Calculated properties

- an O vacancy holding two H in amorphous InGaZnO4 (cooled at 3 K/ps), mean over sites: HSE06 + transition-state theory with r2SCAN prefactors (remark: a learned potential made the glass; not checked against measurements; in r2SCAN it would probably ionise first at some sites) common logarithm of the lowest-barrier rate per second for two H on metal sites combining into H<sub>2</sub>, q = 0, 100 °C -3.2, common logarithm of the lowest-barrier rate per second for two H on metal sites combining into H<sub>2</sub>, q = 0, 250 °C 1.5
- V_O defect in amorphous Ga-Sn-Zn oxide, Ga/Sn/Zn = 1/2/4, site-averaged: DD-PBE0 + transition-state theory with r2SCAN prefactors (remark: a learned potential made the glass; not checked against measurements) common logarithm of the vacancy jump frequency in s⁻¹ over the lowest barrier, charge state +2, at 100 °C 4.3, common logarithm of the vacancy jump frequency in s⁻¹ over the lowest barrier, charge state +2, at 250 °C 6.9, common logarithm of the vacancy jump frequency in s⁻¹ over the lowest barrier, charge state +2, at 400 °C 8.3